Computed values

## CaCdC4N4S4 [No. 5]
PBEsol results
formation enthalpy: -0.14 eV atom⁻¹

## yttrium indium selenide (Y5InSe4) [No. 87]
BLYP results
remark: doubtful: it includes the strain energy of another functional's geometry
formation enthalpy: -1.52 eV atom⁻¹

## Sb3AsTe3 [No. 12], neutral arsenic vacancy, 42-atom host supercell, chemical potentials taken from the elemental phases
HSE06+D3(BJ) results
remark: doubtful: it includes the strain energy of another functional's geometry
formation energy: 2.17 eV

## TaNb2Ru3GeSi2 [Amm2]
PBEsol results
formation enthalpy: -0.59 eV atom⁻¹

## zirconium telluride (Zr5Te6) [No. 164], lanthanum-on-zirconium substitution (site 1 of 4), sublattice concentration 1/15
SOGGA11 results
mean density of states in a window of roughly ±0.4 eV centred on EF: 0.664 states/eV per atom

## TaVMo2S6Se2 [Pm]
SOGGA11 results
remark: doubtful: it includes the strain energy of another functional's geometry
enthalpy of mixing ΔH_mix from the R3m end members TaMoS3Se and VMoS3Se: -6.525 meV/atom

## Ta-Nb-Mo compound Ta2NbMo3 [No. 123], neutral molybdenum-on-niobium antisite, 24-atom host supercell, chemical potentials taken from the elemental phases
HSE06 results
remark: doubtful: it includes the strain energy of another functional's geometry
formation energy: 0.05 eV

## Fe-Ga compound Fe3Ga [No. 63]
PBEsol+DMFT results
largest paramagnetic-state d-shell local moment at long times: 1.538 μ_B
highest instantaneous on-site magnetic moment of the d electrons: 2.221 μ_B
quasi-particle mass in units of the bare band mass: 4.017

## magnesium cadmium zinc sulfide (MgCd2Zn2S5) [No. 44], (010) surface, 7.9 Å thick film
HSE06 results
E_vac − E_CBM: 3.60 eV

## Ti-Au-Al compound TiAuAl [No. 187], (11-20) surface, 10.9 Å thick film
r2SCAN results
specific surface energy: 1.79 J/m2

## magnesium thallium zinc fluoride (MgTl2ZnF6) [No. 225]
HSE06 results
theoretical max. energy gap near EF: 5.123 eV
theoretical HOMO-LUMO gap: 5.123 eV

## Hf-Mo-Ru compound Hf2MoRu [No. 123], neutral ruthenium-on-hafnium antisite, 32 atoms per supercell
PBEsol results
mean density of states in a window of roughly ±0.4 eV centred on EF: 0.819 states/eV per atom

## magnesium zinc oxide (MgZn2O3) [No. 164], (10-10) surface, 10.4 Å thick film
LDA results
remark: doubtful: it includes the strain energy of another functional's geometry
specific surface energy: 2.60 J/m2

## CdAt2 [No. 166], two-dimensional structure, 4-layer
PBEsol results
valence band maximum below the vacuum level: 5.77 eV

## Sc-Co-Al compound Sc2CoAl8 [No. 123], neutral aluminum interstitial, 33 atoms per supercell
MS1 results
mean density of states in a window of roughly ±0.4 eV centred on EF: 0.354 states/eV per atom

## ytterbium nickel germanide (YbNi2Ge2) [No. 139], (100) surface, 8.0 Å thick film
TASK results
vacuum work function: 3.92 eV